YbHg [Pm-3m, cubic], point defect Hgᵢ⁰, 32-atom simulation cell; optPBE-vdW (remark: doubtful); density of states within about 0.4 eV of the Fermi energy: 0.505 states/eV per atom
HfTiTe4 [P2/m], sheet, 3 layers; TASK; density of states within about 0.2 eV of the Fermi energy: 0.229 states/eV per atom
BaBF₅(100) [Pmn2₁, orthorhombic], 7.4 Å thick layer; r²SCAN; ionisation energy: 8.3 eV
CaNiGa₂(001) [Cmcm, orthorhombic], 10.3 Å thick layer; r²SCAN; surface formation energy: 1.2 J/m^2
zinc hexafluorostannate(10-10) [R-3, rhombohedral], 7.6 Å thick layer; WC; surface formation energy: 0.8 J/m^2
Ba₉LaAu₄Bi₂ [C2/m, monoclinic], widely separated impurity pair; r²SCAN+SOC (remark: doubtful: it includes the strain energy of another functional's geometry); energy change ΔE on forming the pair from isolated defects: -0.057 eV
Ba₂SrB₂O₆(100) [C2/m, monoclinic], 8.5 Å thick layer; HISS+SOC; E_vac − E_CBM: 0.7 eV
Ni₄Cu₃Al(100) [I4/mmm, tetragonal], 5.4 Å thick layer; GGA-PBEsol; surface formation energy: 2.3 J/m^2
Al₂SiSe(110) [I-42d, tetragonal], 6.0 Å thick layer; r²SCAN+D3(BJ); calculated VBM–CBM gap: 0.0 eV
ferroelectric lithium niobate [R3c, rhombohedral], point defect Ag_Li, 1 in every 8 substituted; HSE; calculated widest gap in the density of states around EF: 3.900 eV; calculated gap between the highest occupied and lowest unoccupied levels: 3.900 eV; vs measured: LiNbO3 (R3c): optical gap = 3.72 eV (single crystal, undoped)
Ru₂NiB₂ [P4/mbm, tetragonal], point defect Cu_Ru, 1 in every 16 substituted; GGA-PBEsol; ΔE_sub: 0.8 eV
Hf4ZrSe10 [C2/m], sheet, 2 layers; HSE06+D3; calculated lowest direct band-gap energy E_dir: 1.720 eV
Ca₂AsH(100) [P4/nmm, tetragonal], 6.5 Å thick layer; GGA-PBEsol; calculated VBM–CBM gap: 1.3 eV
Ti5Al2C3 [R-3m]; r²SCAN; density of states within about 0.4 eV of the Fermi energy: 0.324 states/eV per atom
YErNi₆Si₄ [P6/mmm, hexagonal]; GGA-PBEsol (remark: not the ground state); density ρ: 7.388 g/cm3; mean NN distance: 2.427 Å; unit-cell parameter a: 5.095 Å; unit-cell edge length c: 7.206 Å; average bond length from Y to its 18 closest atoms: 3.059 Å; average bond length from Er to its 18 closest atoms: 3.062 Å
HfTiN [C2/m, monoclinic]; r²SCAN; unit-cell parameter a: 11.10 Å; unit-cell parameter b: 3.132 Å; unit-cell edge length c: 5.337 Å; density ρ: 9.550 g/cm3; mean NN distance: 2.130 Å; angle β between the conventional lattice vectors a and c: 115.7 deg
ordered Sc₀.₆₂₅Al₀.₃₇₅N [P4mm, tetragonal], point defect V_Sc⁰ (site 1 of 4), 32-atom simulation cell; HSE (remark: doubtful); calculated widest gap in the density of states around EF: 1.195 eV; total magnetic moment per cell: 0.250 μB; maximum spin magnetic moment on a single atom: 0.159 μB
NbWTi2O8 [Cmm2], neutral Nb-on-Ti antisite (site 2 of 2), 24-atom cell; r²SCAN-L; density of states within about 0.4 eV of the Fermi energy: 0.403 states/eV per atom
MgPd₉Cu₂ [P4/mmm, tetragonal], point defect Mg_Pd⁰ (site 1 of 4), 48-atom supercell, elemental reference states; r²SCAN; defect formation energy: -0.8 eV
Ru₅Si₃ [P6₃/mcm, hexagonal], point defect Hᵢ⁰, 32-atom simulation cell; GGA-PBEsol; density of states within about 0.4 eV of the Fermi energy: 0.710 states/eV per atom
TiCoGe [P31m, trigonal], point defect Pd_Ge (next to 3 Co and 6 Ti), 1 in every 9 substituted; r²SCAN (remark: doubtful); density of states within about 0.4 eV of the Fermi energy: 0.534 states/eV per atom
cesium plutonyl chloride(001) [C2/m, monoclinic], 17.7 Å thick layer; GGA-PBEsol; maximum spin magnetic moment on a single atom: 1.641 μB
Mo₄Co₄GeSi₃ [C2, monoclinic], point defect Al_Si (site 1 of 2), 1 in every 9 substituted; r²SCAN; density of states within about 0.4 eV of the Fermi energy: 0.669 states/eV per atom
AgP3O8 [C2/m], Pt substituting for Ag, 1 in 4; GGA-PBEsol (remark: doubtful: two programs disagree under PBEsol); maximum spin magnetic moment on a single atom: 0.509 μB
CsCl-type cesium hydride(110), 7.9 Å thick layer; r²SCAN+D3(BJ) (remark: doubtful: the cell, or its vacuum, may be too small for this result); E_vac − E_CBM: 0.4 eV
TiNb₂Ru₄Al [R-3m, rhombohedral], point defect Ti_Nb⁰, 32-atom supercell, elemental reference states; GGA-PBEsol; defect formation energy: -1.2 eV
Zr₄Ta₂C₅ [C2/m, monoclinic], point defect Ge_C (site 2 of 3), 1 in every 15 substituted; HSE; ΔE_sub: 3.2 eV
Ga₇AlTe₄Se₄ [P3m1, trigonal], point defect Pb_Ga (site 5 of 7), 1 in every 21 substituted; HSE06+D3(BJ); calculated widest gap in the density of states around EF: 0.577 eV; calculated gap between the highest occupied and lowest unoccupied levels: 0.000 eV; maximum spin magnetic moment on a single atom: 0.079 μB
LaScCuNi₃ [P3m1, trigonal]; r²SCAN; volume: 17 A^3/atom
TaAsO₅ [P4/n, tetragonal]; SevenNet-l3i5+D3(BJ) (machine-learned potential); elastic stiffness c44: 51.30 GPa; Voigt-Reuss-Hill Poisson ratio ν_VRH: 0.173; vL (polycrystal): 4.827 km/s; polycrystalline transverse sound velocity: 3.036 km/s; Debye temperature from elastic wave velocities: 427.5 K
LuCuO₂(11-20) [R-3m, rhombohedral], 5.1 Å thick layer; GGA-PBEsol; surface formation energy: 1.2 J/m^2
Ca₂ScRh₇P₃ [I-4m2, tetragonal], point defect Ti_Ca, 1 in every 4 substituted; r²SCAN; unit-cell parameter a: 3.978 Å; unit-cell edge length c: 25.98 Å; ⟨d⟩ from the doped site to its 15 NNs: 3.001 Å; ΔV_atom/V_atom: -1.978 %